Relaxed structures from a DFT study of a free-standing 1.24 nm diameter [0001] nanowire of Pd2Si (P-62m); 30 atoms per repeat

They can include metastable forms, forms that only their symmetry keeps from distorting, and reference structures, such as a clean host or a free molecule. Many lattices were held, and may come from another functional.

A wire (20 Pd and 10 Si atoms), relaxed in PBEsol:
30
Lattice="3.5042 0 0 0 23.3 0 0 -11.65 20.1784" pbc="T F F"
Pd 1.752 7.99 5.261
Si 0 3.174 5.609
Si 0 9.553 5.646
Pd 0 5.555 5.661
Pd 1.752 3.784 7.116
Si 1.752 6.301 7.121
Pd 0 1.53 7.247
Pd 1.752 10.181 7.323
Pd 0 7.949 7.407
Pd 0 5.381 8.595
Si 0 3.056 8.963
Si 0 9.687 9.05
Pd 1.752 1.147 9.39
Pd 1.752 7.431 9.493
Pd 1.752 10.574 10.344
Pd 1.752 4.558 10.577
Si 0 0.165 10.777
Si 0 6.334 10.853
Pd 0 2.505 11.23
Pd 0 8.659 11.293
Pd 1.752 0.7 12.332
Pd 0 11.171 12.542
Pd 0 4.898 12.711
Si 1.752 3.202 12.829
Pd 1.752 7.108 12.849
Si 1.752 9.634 12.757
Pd 0 2.396 14.125
Pd 0 8.81 14.202
Si 0 6.465 14.567
Pd 1.752 4.848 14.807

A wire (20 Pd and 10 Si atoms), relaxed in r2SCAN:
30
Lattice="3.5042 0 0 0 23.3 0 0 -11.65 20.1784" pbc="T F F"
Pd 1.752 7.988 5.227
Si 0 3.153 5.53
Pd 0 5.547 5.625
Si 0 9.545 5.619
Pd 1.752 3.759 7.039
Si 1.752 6.285 7.107
Pd 0 1.482 7.151
Pd 1.752 10.212 7.319
Pd 0 7.951 7.403
Pd 0 5.327 8.583
Si 0 2.982 8.899
Si 0 9.717 9.045
Pd 1.752 1.103 9.351
Pd 1.752 7.389 9.509
Pd 1.752 10.61 10.339
Pd 1.752 4.613 10.626
Si 0 0.152 10.785
Si 0 6.329 10.877
Pd 0 2.51 11.202
Pd 0 8.675 11.301
Pd 1.752 0.682 12.335
Pd 0 11.209 12.574
Si 1.752 3.204 12.848
Pd 0 4.902 12.774
Si 1.752 9.663 12.78
Pd 1.752 7.139 12.914
Pd 0 2.367 14.134
Pd 0 8.859 14.257
Si 0 6.501 14.634
Pd 1.752 4.893 14.886
